First-principles data

TM gives NiAs-type MgTe [P63/mmc] an energy relative to the R3m phase of -33.42 meV/atom.